DFT (r2SCAN) run on KCuZrS3 in Cmcm finished: principal component of the electric field gradient at the potassium site = -0.96 ×10²¹ V/m², quadrupole asymmetry parameter for potassium = 0.98, K NQCC (absolute value) = 1.40 MHz, highest NQR transition frequency for K = 0.805 MHz, principal component of the electric field gradient at the copper site = 0.70 ×10²¹ V/m², quadrupole asymmetry parameter for copper = 0.20